DFT results

chalcopyrite cadmium germanium diarsenide
functional: r2SCAN+rVV10
E_form: -0.13 eV/atom
experiment: formation enthalpy = -64.8 kJ/mol

K2N2O5 (P1, no. 1)
functional: DFT-r2SCAN
E_form: -1.01 eV/atom

Re2MoTi (Fm-3m, no. 225)
functional: DFT-r2SCAN
E_form: -0.34 eV/atom

Sc15Bi16AsO48 (R3, no. 146)
functional: r2SCANh
E_form: -2.44 eV/atom

Er2AsBr2 (P-3m1)
functional: r2SCAN+rVV10
E_form: -1.95 eV/atom

PbTi2O6 (C2/m)
functional: B3LYP
E_form: -2.49 eV/atom

NaAg3O2 (Ibam)
functional: DFT-r2SCAN
E_form: -0.57 eV/atom

AlAuTi (P63/mmc, no. 194)
functional: DFT-r2SCAN
E_form: -0.56 eV/atom

Ta2SeS2 (P21/m, no. 11)
functional: DFT-r2SCAN
E_form: -1.07 eV/atom

Mg2OSe (I-42d, no. 122)
functional: DFT-r2SCAN
E_form: -2.05 eV/atom

WP2 (tungsten diphosphide) (Cmc21, no. 36), no spin
functional: r2SCAN+rVV10
E_form: -0.42 eV/atom

In4Sb3P (Pmm2, no. 25)
functional: r2SCAN+rVV10
E_form: -0.21 eV/atom